Calculated properties

Within r2SCAN, Ca₂Rh₂Sn (P4/mbm) is found to have a PDOS(EF) of calcium 3d orbitals per eV per atom of Ca of 0.27, a PDOS(EF) of rhodium 4d orbitals per eV per atom of Rh of 0.84, a PDOS(EF) of tin 5s orbitals per eV per atom of Sn of 0.088 and a PDOS(EF) of tin 5p orbitals per eV per atom of Sn of 0.57.

CaLaCu₂Ga₂ (P-3m1) was studied in r2SCAN, where its ρλ along the worst axis equals 17.8 ×10⁻¹⁶ Ω m².